| formula | space group | theory | lowest zone-centre optic mode frequency (negative when imaginary) [1/cm] |
|---|---|---|---|
| Co3TlN | Pm-3m | PET-OMat-S (machine-learned potential) | 132.1 |
| FeCoPtNi | Pmmm | MACE-MPA-0 (machine-learned potential) | 134.5 |